Calculated properties

1. isolated slab with 8 metal-atom layers built from bulk ferroelectric Pca21 ZrO2 in the (101) orientation, polar axis [001], H2O-covered surfaces (2 H2O/37 Å² each): r2SCAN+rVV10 (remark: not checked against measurements; it may have no barrier to the lower form; sensitive to the arrangement of H; only metastable; the k-mesh can miss a band edge) ionisation energy (polarization's positive face) 4.06 eV, ionisation energy (polarization's negative face) 6.01 eV, electron affinity (polarization's positive face) 1.08 eV, electron affinity (polarization's negative face) 3.03 eV, computed band gap (counting any surface states) 3.0 eV
2. isolated slab with 6 metal-atom layers built from bulk P21/c Hf0.5Zr0.5O2 in the (001) orientation, alternating Hf and Zr planes, 1 × (2 N substituted for 3 O) per 27 Å² cell on each surface: r2SCAN+rVV10 (remark: the same calculation in HSE06 missed its lab check; the k-mesh can miss a band edge) ionisation energy (from the bulk band edge, face with the higher vacuum level) 8.03 eV, ionisation energy (from the bulk band edge, face with the lower vacuum level) 7.95 eV
3. isolated slab with 8 metal-atom layers built from bulk P21/c HfO2 in the (-101) orientation, NH3 adsorbed on both faces, 3 per 35 Å² on each: one-shot HSE06 on r2SCAN+rVV10 orbitals and geometries (remark: not checked against measurements; some molecules are loosely bound and turn easily; sensitive to the arrangement of H; the k-mesh can miss a band edge) ionisation energy (face with the higher vacuum level) 5.44 eV, ionisation energy (face with the lower vacuum level) 4.92 eV